First-principles data

Sr3As2O6 [R3c]; r2SCAN; theoretical energy gap 3.11 eV
CeLuSb2 [R-3m]; r2SCAN (remark: the magnetic order is undecided); total magnetic moment per atom 0.00 μB/atom
PbLa3Sb4Se4S8 [Pm]; r²SCAN+rVV10; E_f -1.11 eV per atom
Pd2AuTl [P4/mmm], (101) surface plane; r2SCAN; WF 4.45 eV
Sc4Hf3ZrFe16 [P-43m]; r2SCAN; G-modulus 84 GPa; modulus of elasticity 209 GPa
RhSn2 [I4/mcm], (101) surface plane; r2SCAN; WF 4.43 eV
Cs2BeSiTe2Se2 [C2], neutral Si vacancy, Si-rich limit; r2SCAN; formation enthalpy 1.93 eV
Ta3Se [P4/nmm]; r²SCAN+rVV10; total magnetic moment per atom 0.00 μB/atom
La3Ni2PtAl3 [P-62m]; r2SCAN; ρ 7.24 g cm⁻³; cohesive energy E_c 4.86 eV per atom; DOS at the Fermi level 0.665 per eV per atom
Ba8Ca8Mg7SiP16 [Pm]; LAK; volume per atom 26.8 Å³ per atom
CsVF6 [R-3]; r2SCAN; volume per atom 17.0 Å³ per atom
Ti2V5W5Cd6 [Amm2]; r2SCAN; volume per atom 17.0 Å³ per atom
AlVO4 [P3121]; r2SCAN; ρ 2.53 g cm⁻³; energy above the convex hull of competing phases 32 meV atom⁻¹; cohesive energy E_c 6.10 eV per atom
ScI2 [P-3m1]; r²SCAN+D4; E_f -1.29 eV per atom
MnPd5Cd2 [C2/m], (001) surface plane; r2SCAN (remark: on (001), S next to Cd and Pd, H to Pd); r2SCAN energy of H2S fragments coadsorbed on neighboring sites -0.84 eV
Li4ZnGe2Te3S4 [Cc]; the study of doping limits (r²SCAN+rVV10, against HSE06's band edges); n-type Fermi-level pinning position below the conduction band edge 1.05 eV; p-type doping limit above the VBM 0.88 eV; lower of the two doping limits, each measured into the gap from its band edge 0.88 eV